First-principles data

When rhombohedral Ca2CuPt3 (R-3m, rhombohedral) is calculated with PET-OMat-S (machine-learned potential), the formation energy is -0.83 eV per atom.
When tetragonal BaCoNiP2 (I-4m2, tetragonal) is calculated with LAK (remark: doubtful: it includes the strain energy of another functional's geometry), the formation energy is -0.73 eV per atom.
When orthorhombic Ca2MgBiAs (Cmc2_1, orthorhombic) is calculated with LDA, the formation energy is -0.95 eV per atom.
When BaSr (P-6m2) is calculated with LDA, the formation energy is 0.01 eV per atom.